NiSe2 (space group C2/m), +2.4% biaxial strain parallel to (001) / PBEsol+DMFT / calculated E_gap 0.00 eV
Na2SnF6 (space group P-31m) / PET-MAD-S 1.6 (machine-learned potential) / incompressibility 49 GPa
Au2AgSb (space group P4/mmm) / MS0 / E_form -0.01 eV per atom
BaRhAsO6 (space group P-31c) / MACE-MPA-0 (machine-learned potential) / atomic volume 15.1 A^3/atom
TaRu4Al3 (space group Cmmm) / DFT-r2SCAN / atomic volume 13.9 A^3/atom
CsLaAs (space group Imm2) / DFT-r2SCAN / atomic volume 36.5 A^3/atom
MoWIr4Si2 (space group P4/mmm) / DFT-r2SCAN / atomic volume 13.9 A^3/atom
Co4Al3Ge (space group Pmmm) / TASK / electronic density of states near the Fermi level (within about 0.2 eV) 0.374 states/eV per atom / spin polarization near the Fermi level 59.27 % / max. atomic spin moment ms 0.519 Bohr magnetons